DFT results

crystal; symmetry; case; theory; remark; result
BaCaTi2O6; Amm2, orthorhombic; +3% equibiaxial strain in (010); r2SCAN; -; "maximum distance from Ca to its first-shell neighbors 3.040 Å; strain along the (010) plane normal -1.344 %"
Cr2NiSn3; Cmmm, orthorhombic; -; HSE06; doubtful; atomic volume 20 Å3/atom
BaCdPt; P4/nmm, tetragonal; -; PBEsol; doubtful; electronic DOS in a window of about ±0.2 eV centered on the Fermi energy 0.303 states/eV per atom
WAlO4; C2/m, monoclinic; (100) in-plane biaxial strain of +3%, no out-of-plane cell relaxation; PBEsol; -; "E(ε) − E(0) 30.05 meV per atom; mean in-plane stress σ∥ (positive = tensile) 15.65 GPa"
ZrNbCN; Pmma, orthorhombic; +1% equibiaxial strain in (001); r2SCAN; -; calculated band gap 0.0 eV
ordered Ga0.25In0.75N; C2/m, monoclinic; -; HSE06; -; calculated band gap 1.2 eV
inverse Heusler Mn2CoGe; F-43m, cubic; -0.75% equibiaxial strain in (001); r2SCAN; doubtful: the run may have ended in a false, metastable or unconverged electronic or spin state; "electronic DOS in a window of about ±0.2 eV centered on the Fermi energy 0.449 states/eV per atom; Fermi-surface average of vF 4.270 10⁵ m/s; spin polarization P close to the Fermi level -17.83 %; largest on-site spin moment 3.842 μ_B; orbital magnetic moment of the most magnetic element 0.011 μ_B; E(ε) − E(0) 0.043 meV per atom"
3R-LaCuO2; -; -1.5% equibiaxial strain in (11-20); PET-MAD-S 1.6+D3(BJ) (machine-learned potential); -; "E(ε) − E(0) 4.553 meV per atom; mean in-plane stress σ∥ (positive = tensile) -2.792 GPa"
Mg2CdHgSe4; I-42m, tetragonal; -; PET-OMAD-S (machine-learned potential); -; compression modulus 48 GPa
MgLaIrGe2; C2, monoclinic; -; MACE-MPA-0 (machine-learned potential); -; "polycrystalline shear modulus in the Voigt-Reuss-Hill approximation 46.56 GPa; aggregate Young's modulus Y (VRH) 117.8 GPa; highest zone-center phonon frequency of the computed cell 320.3 1/cm; configurational energy (I-4m2 ordering taken as zero) -7.752 meV per atom; Poisson's ratio (Hill) 0.265; longitudinal sound velocity vl (polycrystalline) 4.199 km s⁻¹"
Rh5GaAs; P4/mmm; -; PBEsol; -; electronic DOS in a window of about ±0.2 eV centered on the Fermi energy 0.846 states/eV per atom
MgTl2Se4; P-42m, tetragonal; -; MS-B86bl; -; atomic volume 31 Å3/atom